a free-standing (001) film of 6 cation layers cut from polar orthorhombic (Pca21) Hf0.5Zr0.5O2, polar axis c, Hf and Zr in alternate planes, with 1 × (O added as a peroxide) on each face per 26 Å² cell, faces named by its polarization as cut / r2SCAN on r2SCAN+rVV10 geometries (remark: not checked against measurements; the film left that phase as it relaxed, and what it became depends on the search; rough, as the bare film leaves this phase) / energy change from the bare film (per O added as a peroxide, taking up O2, negative if favorable): 0.141 eV
amorphous form of Ga$_{2}$O$_{3}$, Ga atom (bonded to 5 O; 3.71 Å from the defect) at interstitial H (charge -1; as H on metal; nearest metals Ga at 1.6 Å, Ga at 1.8 Å, Ga at 2.8 Å, Ga at 2.8 Å and Ga at 3.0 Å) / LAK on r2SCAN geometries (remark: such values missed their lab check; a learned potential made the glass; usually not the lowest form at this charge; includes a lasting rearrangement of the glass) / quadrupole coupling C_Q of ⁷¹Ga: -18.5 MHz
wurtzite-type AlN with indium substituted on 16.7% and lanthanum on 16.7% of the cation sites, 0 GPa, Al$_{32}$In$_{8}$La$_{8}$N$_{48}$ quasirandom supercell, single configuration / HSE (remark: the same calculation in r2SCAN+rVV10 missed its lab check) / optical permittivity perpendicular to c: 5.24 / optical permittivity along c: 5.33
reaction Pt(MeCp)* → Pt(cyclo[C(CH2)CHCHCHCH])* + H* on Pt(111) / harmonic transition-state theory on r2SCAN+rVV10//rev-vdW-DF2 (remark: the same calculation in rev-vdW-DF2 missed its lab check on barriers; the barrier may be too low, as DFT didn't follow the whole path) / log10 of the forward rate constant in s⁻¹ (200 °C): 5.0 / log10 of the forward rate constant in s⁻¹ (300 °C): 6.3 / log10 of the forward rate constant in s⁻¹ (400 °C): 7.2